Simulation summary

(11-20) Ga₃PAsSb surface (space group P3m1), thickness t = 8.2 Å / PBE / surface energy σ: 0.5 J/m²